Calculations on a neutral Si vacancy (V$_\text{Si}$) in a sheet of SiTe$_{2}$ (silicon ditelluride) (24-atom supercell) with mBEEF yield an electron affinity of 3.9 eV.

With HSE06, we obtain for a Ba$_{2}$GeO$_{2}$Te$_{2}$(010) slab (space group P2$_{1}$/m) (t$_{film}$ = 12.8 Å) an electron affinity of 3.3 eV.

Calculations on a neutral Co-on-Mn antisite (Co$_\text{Mn}$) in a sheet of Mn$_{2}$CoO$_{6}$ (27-atom supercell) with r²SCAN (remark: not the ground state) yield an electron affinity of 7.7 eV.

With WC, we obtain for a CdZn$_{2}$S$_{2}$Te(11$\bar{2}$0) slab (space group P3m1) (t$_{film}$ = 4.1 Å) an electron affinity of 3.1 eV.

Calculations on a 2D sheet of SnZnS$_{2}$ (space group Cm) (layer count 1) with rVV10 (remark: doubtful) yield an electron affinity of 4.4 eV.

Calculations on a sheet of MnPt3O8 (space group R-3m) (1 layer) with rVV10 (remark: not the ground state) yield an electron affinity of 6.4 eV.

With HSE06, we obtain for a Ga$_{4}$AlN$_{3}$P$_{2}$(100) slab (space group C2) (t$_{film}$ = 15.4 Å) an electron affinity of 4.6 eV.

With r²SCAN+D3(BJ), we obtain for a sheet of MgSb2F8 (space group C2/m) (2 layers) an electron affinity of 1.5 eV.